Calculations on the (111) surface of HfW7 (P4/mmm) with r2SCAN meta-GGA yield a surface energy per unit area of 3.62 J m-2.
With r2SCAN meta-GGA, we obtain for the hexagonal Sr3CrS5(10-10) surface (P63/mcm) a surface energy per unit area of 0.56 J m-2.
Calculations on the monoclinic CaSnCl4(201) surface (C2/m) with r2SCAN meta-GGA yield a surface energy per unit area of 0.05 J m-2.
With DFT (PBEsol), we obtain for the hexagonal V2AlN(10-12) surface (P63/mmc) a surface energy per unit area of 2.38 J m-2.
With r2SCAN meta-GGA, we obtain for the (11-1) surface of Cs2BeO2 (P21/c) a surface energy per unit area of 0.26 J m-2.
With r2SCAN+rVV10, we obtain for the trigonal TlSn2Se3(10-11) surface (P-3m1) a surface energy per unit area of 0.37 J m-2.
Calculations on the orthorhombic NdRhCu(110) surface (Imma) with r2SCAN meta-GGA (remark: perhaps lowered by a distortion) yield a surface energy per unit area of 1.29 J m-2.
With r2SCAN+U, we obtain for the monoclinic CaLaCrTiO6(112) surface (P21) a surface energy per unit area of 1.43 J m-2.
With r2SCAN meta-GGA, we obtain for the orthorhombic Ca2Pd2Bi(131) surface (Fdd2) a surface energy per unit area of 0.71 J m-2.
With r2SCAN meta-GGA, we obtain for the (011) surface of Tb6Ni2Hg (Immm) (no spin) a surface energy per unit area of 1.15 J m-2.
Calculations on the (041) surface of Zn3In2Te6 (C2) with r2SCAN+rVV10 yield a surface energy per unit area of 0.50 J m-2.
With r2SCAN meta-GGA, we obtain for the cubic Sr3Nb4O12(411) surface (Im-3m) a surface energy per unit area of 1.35 J m-2.
With r2SCAN meta-GGA, we obtain for the cubic Co7Pt(331) surface (Fm-3m) a surface energy per unit area of 2.40 J m-2.
With DFT (PBEsol), we obtain for the tetragonal MoB(114) surface a surface energy per unit area of 3.32 J m-2.
With r2SCAN+rVV10, we obtain for the rhombohedral Rb3CuTe2(21-31) surface (R-3c) a surface energy per unit area of 0.30 J m-2.
Calculations on the tetragonal Ta2CrB2(201) surface (P4/mbm) (NM calculation) with r2SCAN meta-GGA yield a surface energy per unit area of 3.53 J m-2.